DFT results

crystal	space group	system	theory	remark	result
rock salt NpTe	-	Br dopant on a Te site (BrTe), 1 of 16 replaced	r2SCAN	doubtful: it includes the strain energy of another functional's geometry	substitution energy -0.36 eV
GaHf2Nb	P4/mmm	-	PBEsol	-	bulk modulus 130 GPa